Simulation summary

Calculations on an Ir atom occupying a Zn lattice site in wurtzite ZnO in P6$_{3}$mc (charge +2, spin 1/2, about Cs symmetry, nucleus: Ir with 5 O at 1.92 to 2.07 Å, part of the defect and with the most spin) with r2SCAN on HSE06 geometries (remark: transition-metal guests' couplings missed their lab check; sensitive to the k-mesh; rough, as it's sensitive to the k-mesh; the orbital term is left out, and may be large; the isotropic part lacks core polarization; in a test radical the isotropic part was over 25% off the all-electron value) yield an axial ¹⁹³Ir hyperfine coupling b (A∥ = a + 2b) of -19.1 MHz.